{"formula": "methylated amorphous SiO2 with 2.8 Si-CH3/nm² and 1.4 OH/nm² (model of SiOCH)", "case": "reaction O-H* + MoO2Br2 → O-MoOBr2(OH)*, 1.45 nm² supercell, gas pressure 10 Pa", "xc": "transition-state theory on r2SCAN+rVV10", "remark": "this method missed its lab check on sticking probabilities; one patch of a glass that a learned potential made; the product can fall back, so it assumes a further step that takes 1 s; the slab may have a lower form; with estimated vibrations", "log₁₀ of the net reaction rate per surface site (s⁻¹) at 150 °C, side reactions ignored": -7.9, "log₁₀ of the net reaction rate per surface site (s⁻¹) at 250 °C, side reactions ignored": -9.1, "log₁₀ of the net reaction rate per surface site (s⁻¹) at 350 °C, side reactions ignored": -10.0, "log₁₀ of the net reaction rate per surface site (s⁻¹) at 450 °C, side reactions ignored": -10.6}
{"formula": "NH2/NH-terminated amorphous Si3N4 (4.3 NH2/nm², 4.3 NH/nm²)", "case": "reaction [C2H2N3]* + MoCl5 → Cl* + [C2H2N3]MoCl4 at a full inhibitor layer of 1,2,4-triazole (bound by triazole + NH2* → C2H2N3* + NH3; 3.4 per nm²), less one molecule per cell,, 1.16 nm² supercell, gas pressure 10 Pa", "xc": "transition-state theory on r2SCAN+rVV10", "remark": "not checked against measurements; its edge-sharing tetrahedra may be unusually reactive; one patch of a glass that a learned potential made; the slab has a lower form; with estimated vibrations", "log₁₀ of the net reaction rate per surface site (s⁻¹) at 250 °C, side reactions ignored": -6.8, "log₁₀ of the net reaction rate per surface site (s⁻¹) at 400 °C, side reactions ignored": -4.5, "log₁₀ of the net reaction rate per surface site (s⁻¹) at 550 °C, side reactions ignored": -3.9}